Q: What does DFT-HSE06 give for the Mg-Ga pair (MgAl–GaAl) in α-Al₂O₃ (charge 0, spin 1/2, about C1 symmetry, nucleus: Al with 6 O at 1.83 to 2.01 Å, 1.84 Å from the atom with the most spin) (remark: the isotropic part lacks core polarization)?
A: The isotropic ²⁷Al hyperfine coupling a is -24.9 MHz and the axial ²⁷Al hyperfine coupling b (A∥ = a + 2b) is 1.06 MHz.

Q: What does r2SCAN on HSE06 geometries give for the Hf-Hf pair (HfAl–HfAl) in AlN (charge +1, spin 1/2, about Cs symmetry, nucleus: Al with 4 N at 1.88 to 1.90 Å, 5.34 Å from the atom with the most spin) (remark: the isotropic part lacks core polarization)?
A: The isotropic ²⁷Al hyperfine coupling a is 13.4 MHz and the axial ²⁷Al hyperfine coupling b (A∥ = a + 2b) is 0.82 MHz.